First-principles data

With DFT (r2SCAN), we obtain for a neutral F interstitial in MgCd4ZnS6 (space group Pm) (24-atom cell) a maximum atomic displacement in the host lattice of 0.363 angstrom.